DFT results

Task: estimate the rev-vdW-DF2 result for Mo(CO)3 adsorbed on the Mo(110) surface precovered with 11.4 × 10^14 O atoms/cm² (A = 1.75 nm²) (remark: the layer rearranges into a higher form than its reference, and a lower one may exist; the layer has a lower arrangement that the search missed).
Answer: shortest Mo_ads–Mo_surf distance 2.64 angstrom, nearest surface Mo distance from adsorbate C 2.62 angstrom, nearest surface Mo distance from adsorbate O 2.30 angstrom, max. Mo-C bond length (adsorbate) 2.07 angstrom and max. C-O bond length (adsorbate) 1.22 angstrom

Q: What does harmonic transition-state theory on optB88-vdW//rev-vdW-DF2 give for AlF2I* → AlF2* + I* on the Al-terminated Al3Ti(110) surface (remark: the same calculation in rev-vdW-DF2 missed its lab check on barriers)?
A: The log10 of the forward rate constant in s⁻¹ at 200 °C is 9.9, the log10 of the forward rate constant in s⁻¹ at 300 °C is 10.4, the log10 of the forward rate constant in s⁻¹ at 400 °C is 10.8, the log10 of the reverse reaction rate per site in s⁻¹ at unit coverages and 300 °C is 11.9 and the log10 of the reactive sticking probability at 300 °C is 0.0.

Task: estimate the ωB97M-V//ωB97X-D3(BJ) result for the gas-phase release of a singly charged oxygen cation from CrOBr3⁺ to form CrBr3 (remark: not checked against measurements; unsure, as CCSD(T) disagrees; the double hybrid and the other functionals disagree; a ground state's spin is unsure).
Answer: 0 K dissociation energy 7.52 eV

Q: What does rev-vdW-DF2 give for the O adatom on the Si-terminated IrSi(011) surface (axes b < a < c, 1.3 O atoms/nm², most stable site)?
A: The maximum displacement of the host atoms is 0.25 angstrom and the host-lattice strain energy is 0.27 eV.

Task: estimate the ωB97M-V/SMD//B3LYP-D4 result for the aqueous cleavage of the Si-As bond of SiH2(OH)-AsH2 (a cluster model of arsenic-doped silicon) by F⁻ (3 additional explicit H₂O, etchant at 1 mol L⁻¹, associative reaction path) (remark: this method missed its lab check).
Answer: Gibbs energy change ΔG for forming the prereaction complex from the separated reactants at 25 °C 22.3 kJ mol⁻¹, free energy of the Si–F bond-forming transition state TS1 relative to the isolated reactants at 25 °C 43.2 kJ mol⁻¹, Gibbs energy change from the separated reactants to the first intermediate (adduct) at 25 °C 25.4 kJ mol⁻¹, relative free energy of TS2 at 25 °C (Si-As cleavage, separated reactants taken as zero) 30.5 kJ mol⁻¹, ΔG(separated reactants → Int2) at 25 °C, with the bond cleaved and a new substituent on the central atom 21.0 kJ mol⁻¹ and Gibbs free energy of TS3 (H transfer) relative to the separated reactants at 25 °C 25.1 kJ mol⁻¹

Task: estimate the RPA+rSE@PBEsol//r²SCAN+rVV10 result for H2O adsorbed on H-terminated Si(111), with one H on each top Si atom (adsorbed as the whole molecule, 0.87 per square nanometre) (remark: not checked against measurements).
Answer: E_ads (negative for stable adsorption) -0.11 eV

Q: What does r2SCAN give for a stack of monoclinic HfO2(010) between Mo(110) electrodes (interface no. 1) (remark: one small model of the interface)?
A: The number of Mo-Hf bonds per unit area across the electrode/oxide interface is 5.6 per nm², the mean electrode-to-oxide Mo-Hf bond length is 3.26 angstrom, the number of Mo-O bonds per unit area across the electrode/oxide interface is 14.0 per nm² and the mean electrode-to-oxide Mo-O bond length is 2.18 angstrom.

Task: estimate the harmonic transition-state theory on RPBE//rev-vdW-DF2 result for the reaction Rh(EtCp)(chd)* → Rh(chd)* + (EtCp)* on Rh(111) (chd: 1,3-cyclohexadiene) (remark: the path may rise further; only an estimate, as no saddle converged).
Answer: log10 of the reverse reaction rate per site in s⁻¹ at unit coverages and 300 °C -6.9 and log10 of the reactive sticking probability at 300 °C -15.2

Task: estimate the HSE06 result for the F–H complex (F_O–H_i) in m-HfO2 (3-fold Hf-coordinated O site, mean distance 2.08 Å, total magnetic moment 1 μB for q = +1 and 0 μB for q = 0, metastable configuration for q = 0) (remark: one charge is never the lowest (negative U); a lower electronic state was found; such barriers missed their lab check, and real ones can be far lower).
Answer: classical barrier to electron trapping by the defect in charge state +1, from configuration-coordinate curves 0.04 eV and non-radiative electron-capture barrier by Marcus theory, starting from charge state +1 0.05 eV

Q: What does LAK on r²SCAN geometries give for an O atom (bonded to 2 In and 1 Zn; 2.08 Å from the defect) at an O vacancy holding one H (charge -1; as H on metal; the missing O was bonded to 1 In and 2 Zn; nearest metals In at 1.7 Å, Zn at 1.8 Å, Zn at 1.9 Å, Zn at 2.5 Å and Zn at 3.2 Å) in underdense amorphous InGaZnO4 of density 5.24 g/cm³ (remark: such values missed their lab check; a learned potential made the glass; metals trap two of the electrons, and in HSE06 such forms are almost never as stable as charge +1)?
A: The NQCC C_Q for ¹⁷O is 2.77 MHz.

Task: estimate the rev-vdW-DF2 result for a bilayer of GaSe-type In2SSe (Se-In-In-S from the bottom) on InSe in AbbA BccB stacking (site order bottom to top, uppercase = anion, coherently strained layers) (remark: not checked against measurements).
Answer: electrostatic potential difference (vacuum above minus vacuum below) -244.8 mV, interlayer C-mode frequency (rigid-layer approximation) 13.1 cm⁻¹ and rigid-layer breathing mode frequency 23.8 cm⁻¹

Q: What does PBEsol give for rhombohedral Ca3Pd2 (space group R-3) (structure optimized with r2SCAN)?
A: The product of bulk resistivity and electron mean free path for current along a, with constant mean free path is 35.1 ×10⁻¹⁶ Ω m², the resistivity–mean free path product for transport along c, constant-λ approximation is 26.1 ×10⁻¹⁶ Ω m² and the ρλ product (constant mean free path, from the direction-averaged conductivity) is 31.5 ×10⁻¹⁶ Ω m².